{"compound": "CaSn₂Te₃", "space_group": "P3̄m1", "method": "TASK", "computed smallest direct gap [eV]": 1.296}
{"compound": "Cd3Zn4Se7", "space_group": "R3", "method": "hybrid DFT (HSE06)", "computed widest gap near the Fermi level [eV]": 1.891, "computed gap between filled and empty levels [eV]": 1.891}
{"compound": "beta-As₂Te₃", "space_group": "R3̄m", "system": "Te-site Si (Si_{Te}) (3-fold site), site fraction 1/21", "method": "DFT-PBEsol", "remark": "doubtful: it includes the strain energy of another functional's geometry", "substitution energy [eV]": 1.49}
{"compound": "Sn4GeTe5", "space_group": "I4", "system": "(100) surface, 9.8 Å film", "method": "DFT-PBEsol", "surface energy [J/m²]": 0.32}
{"compound": "MgCd₃Zn₂O₆", "space_group": "Cm", "system": "Zn-site Mn (Mn_{Zn}) (site 1 of 2), site fraction 1/4", "method": "DFT-PBEsol", "remark": "doubtful: the moment doesn't fit the electron count, so bands are partly filled on this k-mesh", "net spin moment of the cell [μB]": 4.67, "largest spin moment on one atom [μB]": 3.711}
{"compound": "GdPdSb", "space_group": "P6₃mc", "method": "DFT (r2SCAN)", "density of states within about 0.2 eV of the Fermi level [states/eV per atom]": 0.114, "spin polarisation near the Fermi level [%]": 58.38, "largest spin moment on one atom [μB]": 7.086}
{"compound": "LaCuIrGe₂", "space_group": "I4̄m2", "method": "SevenNet-0 (machine-learned potential)", "energy of formation [eV per atom]": -0.65}
{"compound": "Ca₂Pd₂Bi(100) surface", "space_group": "C2/c", "system": "slab thickness = 9.7 Å", "method": "hybrid DFT (HSE06)", "remark": "doubtful: this k-mesh is coarse for a metal", "ionization potential [eV]": 2.85}
{"compound": "Rb₂AgAuH₆", "space_group": "I4/mmm", "method": "DFT-PBEsol", "energy of formation [eV per atom]": -0.15}
{"compound": "Ca₂AuGa(010) surface", "space_group": "Amm2", "system": "slab thickness = 4.1 Å", "method": "DFT (r2SCAN)", "remark": "doubtful", "density of states within about 0.2 eV of the Fermi level [states/eV per atom]": 0.599}
{"compound": "Au₂Ag", "space_group": "Fddd", "system": "Ag-site Cd (Cd_{Ag}), site fraction 1/8", "method": "HISS", "density of states within about 0.4 eV of the Fermi level [states/eV per atom]": 0.234}
{"compound": "Cd7Se5Te2", "space_group": "R3m", "system": "neutral Cd vacancy (site 7 of 7), 42-atom cell, from the pure elements", "method": "PET-MAD-S 1.6 (machine-learned potential)", "defect formation energy [eV]": 3.04}